First-principles data

aminated monoclinic HfO2(001), with 3.8 bridging NH2 and 3.8 bridging OH per nm², reaction O-H* + MoF6 → O-MoF5* + HF, 1.06 nm² cell, gas at 10 Pa by transition-state theory on rev-vdW-DF2//r²SCAN+rVV10 (remark: this method missed its lab check on sticking probabilities; a lower path may exist; the slab has a lower form) => log10 of the reverse rate constant in s⁻¹ (250 °C) 9.8, log10 of the reaction probability per collision (250 °C) -3.3